DFT results

| formula | symmetry | theory | result |
|---|---|---|---|
| Na3Sc2SbSe6 | C2/m | HSE06 | theoretical E<sub>g</sub>^dir 2.73 eV; theoretical electronic band gap E<sub>g</sub> with SOC included 2.38 eV; theoretical spin-orbit-corrected direct band-gap energy 2.68 eV |
| tetragonal CuNdOTe | P4/nmm | r2SCAN | electron effective mass 0.89 m₀ |
| tetragonal InPd<sub>12</sub>Mn<sub>3</sub> | P4/mmm | r2SCAN | 5p orbital population per In atom (occupied states) 1.9; occupied In 5p band centre relative to E<sub>F</sub> -3.70 eV |
| elpasolite ScAgCs<sub>2</sub>Br<sub>6</sub> | - | r²SCAN+rVV10 | Br 4p-band center vs. VBM (occupied states) -1.75 eV |
| triclinic PrRbHP<sub>3</sub>O<sub>10</sub> | P-1 | r2SCAN | electron effective mass 0.56 m₀ |
| orthorhombic Ca<sub>3</sub>Si<sub>5</sub> | Fdd2 | r2SCAN | Bader volume averaged over Ca sites 14.3 Å^3; Bader volume averaged over Si sites 27.3 Å^3 |
| orthorhombic Ga<sub>2</sub>Zn<sub>10</sub>Ca | Fmmm | r2SCAN | interband imaginary permittivity ε″ at 3 eV 13; interband imaginary permittivity ε″ at 5 eV 3.1 |
| tetragonal Al<sub>9</sub>Ni<sub>2</sub>La | I4<sub>1</sub>/amd | r2SCAN | La-site V<sub>zz</sub> -2.73 ×10²¹ V/m²; asymmetry parameter of the electric field gradient at La 0.00; La NQCC (absolute value) 13.6 MHz; highest-frequency La NQR line 2.91 MHz; Ni-site V<sub>zz</sub> -0.68 ×10²¹ V/m²; asymmetry parameter of the electric field gradient at Ni 0.31 |
| orthorhombic ZnNi<sub>2</sub>Y<sub>2</sub> | Immm | r2SCAN | bulk elastic modulus 93 GPa |
| monoclinic CaGeP<sub>2</sub>O<sub>8</sub> | C2/m | r2SCAN | bulk elastic modulus 93 GPa |
| Ti3C2N | Immm | r2SCAN | real permittivity ε′ at 633 nm 7.4; Im(ε) at 633 nm 9.0 |
| monoclinic Rb<sub>2</sub>Ge<sub>2</sub>Se<sub>5</sub> | C2/c | r²SCAN+rVV10 shifted to the HSE06 gap | n (λ = 589 nm, E at 17° to c) 2.38; RI at 589 nm (along b) 2.42; refractive index at 589 nm in a direction 34° from the a axis 2.44 |